First-principles data

chalcopyrite zinc tin arsenide, neutral vacant Zn site, Zn-rich limit by r²SCAN → defect formation enthalpy ΔHf 2.34 eV